| Formula | Case | Functional | Net Bader charge on the adsorbate [e] | Work function change on adsorption [eV] | Highest harmonic wavenumber of the adsorbate [cm-1] |
|---|---|---|---|---|---|
| H adatom on Mo(321) precovered with 7.2 Br atoms per nm² | 1.11 nm² cell | rev-vdW-DF2 | -0.43 | 0.01 | 1132 |
| H₂O on CH₂CHCH₂-precovered Rh(211) (2.8 CH₂CHCH₂/nm²) | 1.07 nm² cell | rev-vdW-DF2 | 0.02 | 0.00 | 3471 |